PBEsol ΔSCF on r²SCAN+rVV10 geometries predicts that a surface Mo atom (bonded to 10 Mo, and to Cl of the adsorbate; 0.1 Å above the adsorbate-free surface's top heavy atom; one of 4 alike) beside intact adsorbed Si2Cl6 on clean Mo(110) surface (θ = 0.89 nm⁻²) (remark: its lab check passed, but had no case like this; at best metastable, as a reacted form is lower) has a core-level Mo 3d5/2 binding energy (from the Fermi level, calibrated to one measured line) of 227.74 eV and a core-level Mo 3d5/2 binding-energy shift (relative to the substrate's own line) of -0.15 eV.